Computed values

LaZn5 (P6/mmm) / RPBE / relative adsorption energy E_ad(Cl) − E_ad(OH) at the RPBE level -0.675 eV